Simulation summary

TiAl₂Cl₈ (C2/c) by HSE06+D3(BJ) -> calculated gap between filled and empty levels 2.937 eV, largest spin moment on one atom 1.646 μB
HfAsO₄F (C2/m), neutral arsenic-site vacancy (VAs), 28-atom supercell by r2SCAN+D3(BJ) -> calculated gap between filled and empty levels 1.479 eV